{"compound": "wurtzite AlN", "space_group": "P63mc", "system": "vacancy of Al next to interstitial H, charge 0, spin 1, about Cs symmetry, nucleus: Al with 4 N at 1.87 to 1.89 Å, 1.89 Å from the atom with the most spin, mean of 2 alike", "method": "PBEsol on HSE06 geometries", "remark": "the isotropic part lacks core polarization", "isotropic ²⁷Al HFCC [MHz]": -9.32, "axial hyperfine coupling constant b of ²⁷Al with A∥ = a + 2b [MHz]": 0.68}
{"compound": "α-Al2O3", "space_group": "R-3c, #167", "system": "As replacing O (As_{O}), charge 0, spin 1/2, about C2 symmetry, nucleus: Al with 5 O at 1.76 to 2.17 Å and 1 As at 2.15 Å, 2.15 Å from the atom with the most spin, mean of 2 alike", "method": "hybrid DFT (HSE06)", "remark": "the isotropic part lacks core polarization", "isotropic ²⁷Al HFCC [MHz]": -24.7, "axial hyperfine coupling constant b of ²⁷Al with A∥ = a + 2b [MHz]": 1.03}